First-principles data

LaLu3O6 (R3, No. 146) (using the LaY3O6 cell parameters) was studied in PBEsol, where its static dielectric constant κ equals 21.0.